DFT results

With DFT-PBEsol, we obtain for InCd2NaSe4 in I-42m a density of 4.816 g/cm³, a mean distance to the nearest neighbour of 2.631 Å, a lattice constant a of 6.300 Å, a lattice constant c of 11.79 Å and a mean distance from the Na site to its 4 nearest neighbours of 2.796 Å.

Calculations on CdTe in Pnma with rev-vdW-DF2 yield a density of 5.908 g/cm³, a mean distance to the nearest neighbour of 2.804 Å, a lattice constant a of 9.283 Å, a lattice constant b of 4.552 Å, a lattice constant c of 6.387 Å and a mean distance from the Cd site to its 3 nearest neighbours of 2.813 Å. When CdTe (cubic, F-43m) is measured, the density is 5.87 g/cm³ (300 K).

Calculations on BiLiSr in P-6m2 with DFT-r2SCAN yield a density of 5.521 g/cm³, a mean distance to the nearest neighbour of 3.038 Å, a lattice constant a of 4.777 Å, a lattice constant c of 4.620 Å and a mean distance from the Li site to its 3 nearest neighbours of 2.758 Å.

Calculations on NbRuBa2O6 in P4/mmm (P4/mmm order with 33% unlike pairs) with DFT-r2SCAN yield a density of 6.998 g/cm³ and a mean distance to the nearest neighbour of 2.161 Å.

With DFT-r2SCAN, we obtain for BiLuBa2O6 in P4/mmm (P4/mmm order with 67% unlike pairs) a density of 7.983 g/cm³ and a mean distance to the nearest neighbour of 2.284 Å.

With DFT-r2SCAN, we obtain for Pb3Mg2Se2Te3 in Immm a density of 6.816 g/cm³, a mean distance to the nearest neighbour of 2.931 Å, a lattice constant a of 4.233 Å, a lattice constant b of 6.354 Å, a lattice constant c of 21.94 Å and a mean distance from the Mg site to its 6 nearest neighbours of 2.958 Å.

With DFT-r2SCAN, we obtain for SnHg3Se2Te2 in P4/mmm a density of 8.748 g/cm³, a mean distance to the nearest neighbour of 2.931 Å, a lattice constant a of 4.256 Å, a lattice constant c of 11.88 Å and a mean distance from the Hg site to its 6 nearest neighbours of 3.009 Å.

Calculations on Ca2TiO4 in P4122 with DFT-HSE06 yield a density of 3.361 g/cm³, a mean distance to the nearest neighbour of 2.036 Å, a lattice constant a of 6.565 Å, a lattice constant c of 8.803 Å and a mean distance from the Ca site to its first shell of neighbours of 2.304 Å.

With DFT-r2SCAN, we obtain for Mg3HgSe3Te in P3m1 a density of 4.630 g/cm³, a mean distance to the nearest neighbour of 2.627 Å, a lattice constant a of 4.342 Å, a lattice constant c of 14.02 Å and a mean distance from the Mg site to its 4 nearest neighbours of 2.622 Å.

Calculations on SnC in P-4m2 with DFT-r2SCAN yield a density of 6.072 g/cm³, a mean distance to the nearest neighbour of 2.030 Å, a lattice constant a of 2.929 Å, a lattice constant c of 16.66 Å and a mean distance from the Sn site to its 2 nearest neighbours of 2.248 Å.

Calculations on Mo2HfSe2Te4 in P3m1 with r2SCAN+rVV10 yield a density of 7.318 g/cm³, a mean distance to the nearest neighbour of 2.707 Å, a lattice constant a of 3.584 Å, a lattice constant c of 21.19 Å and a mean distance from the Hf site to its 6 nearest neighbours of 2.667 Å.

With DFT-r2SCAN, we obtain for HgSnSe2 in P4/mmm a density of 7.854 g/cm³, a mean distance to the nearest neighbour of 2.929 Å, a lattice constant a of 4.151 Å, a lattice constant c of 5.857 Å and a mean distance from the Hg site to its 6 nearest neighbours of 2.933 Å.

With DFT-PBEsol, we obtain for Zr3CrSi4C8 in P1 a density of 4.620 g/cm³, a mean distance to the nearest neighbour of 1.927 Å, a lattice constant a of 5.892 Å, a lattice constant b of 5.924 Å, a lattice constant c of 6.537 Å and a mean distance from the Cr site to its 5 nearest neighbours of 2.103 Å.

With HSE06+D3, we obtain for He in Fm-3m (at 4.5 GPa) a density of 0.806 g/cm³.

Calculations on GeSc2S4 in C2/m with DFT-r2SCAN yield a density of 3.189 g/cm³, a mean distance to the nearest neighbour of 2.556 Å, a lattice constant a of 13.97 Å, a lattice constant b of 3.732 Å, a lattice constant c of 6.456 Å and a β of the conventional cell of 115.9 °.

Calculations on Al6Sc2AsP3 in Amm2 with DFT-r2SCAN yield a density of 3.213 g/cm³, a mean distance to the nearest neighbour of 2.537 Å, a lattice constant a of 5.402 Å, a lattice constant b of 5.402 Å, a lattice constant c of 14.87 Å and a mean distance from the Al site to its first shell of neighbours of 2.856 Å.